DFT results

r2SCAN+rVV10 predicts that Ca2Ga2O5 (space group Ima2) has an electron density-of-states effective mass of 0.34 m_e, a DOS effective mass md* for holes of 3.32 m_e, a minimum CB to CB+1 separation ΔE_min around the CBM of 2.44 eV, an electron effective mass in the lightest direction of 0.32 m_e, a largest principal value of the conduction-band effective mass tensor of 0.36 m_e and an energy separation between the CBM and the opposite-spin conduction band edge of 0.00 eV. r2SCAN gives α-bismuth(III) oxide an electron density-of-states effective mass of 1.41 m_e, a DOS effective mass md* for holes of 2.07 m_e, a minimum CB to CB+1 separation ΔE_min around the CBM of 0.10 eV, an electron effective mass in the lightest direction of 0.54 m_e, a largest principal value of the conduction-band effective mass tensor of 1.43 m_e and an energy separation between the CBM and the opposite-spin conduction band edge of 0.00 eV. a calculation of effective masses (r2SCAN on HSE06+D3's structure, without spin-orbit coupling) predicts that Bi2Ga4S9 (space group P2_1/m) has an electron density-of-states effective mass of 1.05 m_e, a DOS effective mass md* for holes of 2.91 m_e, an average effective mass of holes of 1.69 m_e, a minimum CB to CB+1 separation ΔE_min around the CBM of 0.00 eV, an electron effective mass in the lightest direction of 0.29 m_e and a r²SCAN conduction-band effective mass in the heavy-mass direction of 1.33 m_e. r2SCAN, without spin-orbit coupling, at 300 K gives Ba4CdSn11O16 (space group Pm) an electron density-of-states effective mass of 2.78 m_e and a DOS effective mass md* for holes of 1.30 m_e. a calculation of effective masses (r2SCAN on HSE06's structure, without spin-orbit coupling) gives Na2ZnPtO4 (space group P2/m) an electron density-of-states effective mass of 1.18 m_e, a DOS effective mass md* for holes of 3.22 m_e, an average effective mass of holes of 1.48 m_e, a minimum CB to CB+1 separation ΔE_min around the CBM of 1.15 eV, an electron effective mass in the lightest direction of 0.76 m_e and a largest principal value of the conduction-band effective mass tensor of 1.11 m_e. r2SCAN gives MgTe3Zn2 (space group Cc) an electron density-of-states effective mass of 0.15 m_e, a DOS effective mass md* for holes of 1.56 m_e, a minimum CB to CB+1 separation ΔE_min around the CBM of 0.40 eV, an electron effective mass in the lightest direction of 0.15 m_e, a largest principal value of the conduction-band effective mass tensor of 0.16 m_e and an energy separation between the CBM and the opposite-spin conduction band edge of 0.00 eV. r2SCAN+rVV10 gives CoGaLa2O6 (space group R-3) an electron density-of-states effective mass of 2.34 m_e, a DOS effective mass md* for holes of 8.48 m_e, a minimum CB to CB+1 separation ΔE_min around the CBM of 1.17 eV, an electron effective mass in the lightest direction of 1.08 m_e, a largest principal value of the conduction-band effective mass tensor of 1.17 m_e and an energy separation between the CBM and the opposite-spin conduction band edge of 0.00 eV. a calculation of effective masses (r2SCAN on HSE06's structure, without spin-orbit coupling) predicts that RaCu2GeS4 (space group P3121) has an electron density-of-states effective mass of 0.21 m_e, a DOS effective mass md* for holes of 1.70 m_e, an average effective mass of holes of 1.42 m_e, a minimum CB to CB+1 separation ΔE_min around the CBM of 0.72 eV, an electron effective mass in the lightest direction of 0.22 m_e and a largest principal value of the conduction-band effective mass tensor of 0.22 m_e.